Calculated properties

Compound & Symmetry & System & Method & Remark & Substitution energy E_sub [eV] \\
\hline
In3AsSb2 & Cm & Te substituting for As, 1 in 5 & revPBE & doubtful & -0.16 \\
Zn₂SSe & P6₃mc & substitutional N impurity at the S site, substitution level 1/8 & PET-OMat-S+D3(BJ) (machine-learned potential) & - & 2.65 \\
Si4C3Ge & Pmm2 & Al substituting for Si (next to 2 C), 1 in 16 & PBEsol & - & -1.03 \\
Sn3GeO8 & Immm & H substituting for O (site 1 of 3), 1 in 16 & r2SCAN & - & 4.76 \\
AlInN₂ & P3m1 & substitutional Pb impurity at the In site (site 3 of 3), substitution level 1/9 & MACE-MPA-0+D3(BJ) (machine-learned potential) & - & 1.83 \\
Nb₂CN & P6̄m2 & substitutional B impurity at the C site, substitution level 1/12 & r2SCAN+D3(BJ)-ATM & - & 1.47 \\
BeCdSeTe & P3m1 & substitutional I impurity at the Se site, substitution level 1/9 & SevenNet-l3i5 (machine-learned potential) & - & 0.42 \\
ZrTaCN & P4/mmm & substitutional Se impurity at the N site, substitution level 1/8 & vdW-DF-cx & doubtful: it includes the strain energy of another functional's geometry & 5.35 \\
InSc₄N₅ & C2/m & substitutional O impurity at the N site (next to 6 Sc), substitution level 1/15 & PBEsol & - & -2.72 \\
AlN & - & substitutional As impurity at the N site, substitution level 1/18 & PBE+D3(BJ) & doubtful: it includes the strain energy of another functional's geometry & 5.49 \\
Cd3ZnSe4 & P-43m & As substituting for Se, 1 in 16 & vdW-DF-C09 & doubtful: it includes the strain energy of another functional's geometry & 2.00 \\
GaSc₂N₃ & P3̄m1 & substitutional Al impurity at the Ga site, substitution level 1/4 & LDA & doubtful: it includes the strain energy of another functional's geometry & -2.33 \\
Al₅P₄As & R3m & substitutional C impurity at the P site (site 1 of 4), substitution level 1/12 & PBE & doubtful & 2.43 \\
Pt4NiSi5 & P3m1 & Au substituting for Pt (site 2 of 4), 1 in 12 & PBE & - & 1.23 \\
MgSiN₂ & R3̄m & substitutional Zn impurity at the Mg site, substitution level 1/7 & SevenNet-l3i5 (machine-learned potential) & - & 2.15 \\
InAuTe₂ & R3m & substitutional As impurity at the Te site (next to 3 Au and 1 In), substitution level 1/14 & LDA & doubtful: it includes the strain energy of another functional's geometry & 0.12 \\
Os₄Al₁₃ & P1̄ & substitutional Cd impurity at the Al site (site 7 of 7), substitution level 1/26 & r2SCAN+rVV10 & doubtful: it includes the strain energy of another functional's geometry & 1.69 \\
GaB5As6 & Cm & Si substituting for As (site 5 of 6), 1 in 18 & PBE & - & 0.12 \\
Al₄AgCo & R3̄m & substitutional Zn impurity at the Co site, substitution level 1/4 & PET-OMat-S (machine-learned potential) & - & 0.98 \\
TiHf₃C₄ & Cmmm & substitutional Mn impurity at the Ti site, substitution level 1/4 & r2SCAN & doubtful: it includes the strain energy of another functional's geometry & 3.01 \\
CrB-type IrTh & - & substitutional Cd impurity at the Ir site, substitution level 1/12 & PET-OMat-S (machine-learned potential) & - & 1.94 \\
ReWO₆ & P4/mmm & substitutional vanadium impurity at the W site, substitution level 1/4 & PET-MAD-S 1.6 (machine-learned potential) & - & 0.67 \\
AlB2-type NbB₂ & - & substitutional Ti impurity at the Nb site, substitution level 1/8 & MACE-MPA-0 (machine-learned potential) & - & -1.15 \\
gray selenium (Se) & - & substitutional Br dopant, substitution level 1/27 & PBEsol & doubtful: it includes the strain energy of another functional's geometry & 0.18 \\
Ga₂In₂Se₃Te & P3m1 & substitutional Mn impurity at the In site (site 1 of 2), substitution level 1/8 & PET-OMat-S (machine-learned potential) & doubtful: it includes the strain energy of another functional's geometry & 0.96 \\
Cd2InVAs4 & I-4 & Mg substituting for Cd (site 2 of 2), 1 in 8 & PET-OMat-S (machine-learned potential) & - & -0.69 \\
Ge₂InSbTe₅ & P3m1 & substitutional I impurity at the Te site (site 3 of 5), substitution level 1/20 & LDA & doubtful: it includes the strain energy of another functional's geometry & -0.35 \\
Al₂SiO₅ & Pnnm & substitutional Ge impurity at the Al site (6-fold site), substitution level 1/8 & SCAN & doubtful: it includes the strain energy of another functional's geometry & 6.55 \\
stishovite (SiO₂) & - & substitutional P impurity at the O site, substitution level 1/16 & LDA & doubtful: it includes the strain energy of another functional's geometry & 10.74 \\
C15 Al₂Y & - & substitutional Ga impurity at the Al site, substitution level 1/16 & LDA & doubtful: it includes the strain energy of another functional's geometry & -0.15 \\
Ge₃Si₇ & R3m & substitutional P impurity at the Ge site (site 2 of 3), substitution level 1/9 & PBE & - & 0.29 \\
Al₄CuPt & P4/mmm & substitutional Co impurity at the Cu site, substitution level 1/4 & SevenNet-l3i5 (machine-learned potential) & - & -0.74 \\